First-principles data

Within HSE, ordered TiGe0.5Si1.5 in No. 25 is found to have a N(E) within ~0.2 eV of E_F of 0.336 states/eV per atom.

RhAl3 in P63/mmc was studied in r²SCAN, where its N(E) within ~0.2 eV of E_F equals 0.170 states/eV per atom.

Within HISS, MgYCu2 in Fm-3m (on the lattice of MgYAu2) is found to have a N(E) within ~0.2 eV of E_F of 0.765 states/eV per atom and a mean Fermi speed of 5.353 10⁵ m/s.

Within MS2, AgCaGaSr in No. 216 is found to have a N(E) within ~0.2 eV of E_F of 0.720 states/eV per atom and a mean Fermi speed of 5.544 10⁵ m/s.

AgAuCaY in No. 216 was studied in GGA-PBEsol, where its N(E) within ~0.2 eV of E_F equals 0.671 states/eV per atom, its mean Fermi speed equals 5.784 10⁵ m/s, its Voigt–Reuss–Hill shear modulus equals 28.46 GPa, its Hill Young's modulus E_H equals 75.23 GPa, its single-crystal elastic constant C11 equals 99.11 GPa and its single-crystal elastic constant C12 equals 55.87 GPa.

Within HSE12s+SOC, LaCu2AsP in I4mm is found to have a N(E) within ~0.2 eV of E_F of 0.278 states/eV per atom.

FeNiPt2 in No. 123 was studied in r2SCAN+rVV10, where its N(E) within ~0.2 eV of E_F equals 0.598 states/eV per atom, its mean Fermi speed equals 4.297 10⁵ m/s, its spin polarization P close to the Fermi level equals -54.72 % and its maximum site-projected spin moment equals 3.445 Bohr magnetons.

Within N12-SX, PtTe in No. 166 (-1.2% strain applied along the [1-100] axis) is found to have a N(E) within ~0.2 eV of E_F of 0.376 states/eV per atom and a mean Fermi speed of 9.516 10⁵ m/s.

Within mBEEF, SnTa2 in No. 139 is found to have a N(E) within ~0.2 eV of E_F of 0.429 states/eV per atom and a mean Fermi speed of 5.269 10⁵ m/s.

Within AM05, Mo5Ta in No. 10 is found to have a N(E) within ~0.2 eV of E_F of 0.506 states/eV per atom.

Al4CuTi in No. 123 was studied in HSE, where its N(E) within ~0.2 eV of E_F equals 0.402 states/eV per atom.

Within GGA-PBEsol, iron disilicide (FeSi2) in No. 123 is found to have a N(E) within ~0.2 eV of E_F of 0.403 states/eV per atom and a mean Fermi speed of 2.462 10⁵ m/s.

Within vdW-DF, BiInO2Sc in No. 107 (-1.2% equibiaxial strain in (001)) is found to have a N(E) within ~0.2 eV of E_F of 0.219 states/eV per atom.

Within GGA-PBEsol, Cd2GeSc in No. 123 is found to have a N(E) within ~0.2 eV of E_F of 0.371 states/eV per atom, a Voigt–Reuss–Hill shear modulus of 38.62 GPa, a Hill Young's modulus E_H of 99.74 GPa, a single-crystal elastic constant C11 of 133.1 GPa, a single-crystal elastic constant C12 of 70.51 GPa and a single-crystal elastic constant C13 of 52.92 GPa.

AlMg3Sc3Zn2 in No. 189 (at the lattice parameters of Mg3Y3Zn2Al) was studied in GGA-PBEsol, where its N(E) within ~0.2 eV of E_F equals 0.652 states/eV per atom.

Zn3CoN in P4/mmm was studied in GGA-PBEsol, where its N(E) within ~0.2 eV of E_F equals 0.376 states/eV per atom, its spin polarization P close to the Fermi level equals 1.15 %, its Voigt–Reuss–Hill shear modulus equals 28.01 GPa, its Hill Young's modulus E_H equals 78.38 GPa, its single-crystal elastic constant C11 equals 147.1 GPa and its single-crystal elastic constant C12 equals 100.7 GPa.

Within HSE, Sc3P2Se in Immm is found to have a N(E) within ~0.2 eV of E_F of 0.235 states/eV per atom.

CuMgTiZn in No. 216 (+3% equibiaxial strain in (110)) was studied in HSE, where its N(E) within ~0.2 eV of E_F equals 0.424 states/eV per atom, its mean Fermi speed equals 5.334 10⁵ m/s, its strain energy equals 15.66 meV atom⁻¹ and its mean in-plane normal stress in the tension-positive convention equals 5.191 GPa.

Ag2CSc2 in No. 166 was studied in vdW-DF2, where its N(E) within ~0.2 eV of E_F equals 0.453 states/eV per atom.

ordered InSn0.5Ge0.5Te2 in No. 10 was studied in mBEEF, where its N(E) within ~0.2 eV of E_F equals 0.408 states/eV per atom.

Within HISS+SOC, AsLaZn in No. 156 (at the lattice parameters of LaAuAs) is found to have a N(E) within ~0.2 eV of E_F of 0.106 states/eV per atom.

Al2Cu2Ti in No. 139 was studied in GGA-PBEsol, where its N(E) within ~0.2 eV of E_F equals 0.423 states/eV per atom, its spin polarization P close to the Fermi level equals 12.81 % and its maximum site-projected spin moment equals 0.612 Bohr magnetons.

Within PBEsol+SOC, ZrRhCoAl in F-43m (remark: not the ground state) is found to have a N(E) within ~0.2 eV of E_F of 0.548 states/eV per atom, a maximum site-projected spin moment of 0.759 Bohr magnetons and a magnitude of the largest atomic orbital magnetic moment of 0.027 Bohr magnetons.

Within r2SCAN+SOC, Ge3RhSr in No. 107 (external pressure of 10 GPa) is found to have a N(E) within ~0.2 eV of E_F of 0.311 states/eV per atom.

Within LDA, BaAuZn2Si in I4mm is found to have a N(E) within ~0.2 eV of E_F of 0.354 states/eV per atom.

In3Sc2Sr in No. 123 was studied in r²SCAN, where its N(E) within ~0.2 eV of E_F equals 0.674 states/eV per atom, its Drude ħω_p (rms average over x, y and z) equals 3.291 eV, its in-plane Drude plasma frequency equals 3.740 eV, its unscreened plasma frequency along c equals 2.127 eV, its product of resistivity and electron mean free path, averaged over directions equals 20.16 10⁻¹⁶ Ω m² and its product of resistivity and electron mean free path in the ab plane equals 15.93 10⁻¹⁶ Ω m².

Hf2TaC2N in I4mm was studied in LDA, where its N(E) within ~0.2 eV of E_F equals 0.262 states/eV per atom.

AgMgSi2Sr in No. 119 was studied in HSE, where its N(E) within ~0.2 eV of E_F equals 0.179 states/eV per atom.

SiTaTi in No. 69 (at the lattice parameters of HfTiSi) was studied in LDA, where its N(E) within ~0.2 eV of E_F equals 0.742 states/eV per atom.

Mn6N in No. 162 (+1.6% equibiaxial strain in (0001)) was studied in LDA, where its N(E) within ~0.2 eV of E_F equals 1.059 states/eV per atom, its strain energy equals 7.897 meV atom⁻¹ and its mean in-plane normal stress in the tension-positive convention equals 8.031 GPa.

LaInGe in C2/m was studied in optB86b-vdW, where its N(E) within ~0.2 eV of E_F equals 0.521 states/eV per atom.

GaMgPd in No. 187 was studied in GGA-PBEsol, where its N(E) within ~0.2 eV of E_F equals 0.274 states/eV per atom, its mean Fermi speed equals 9.151 10⁵ m/s, its Voigt–Reuss–Hill shear modulus equals 43.09 GPa, its Hill Young's modulus E_H equals 113.0 GPa, its single-crystal elastic constant C11 equals 203.3 GPa and its single-crystal elastic constant C12 equals 105.6 GPa.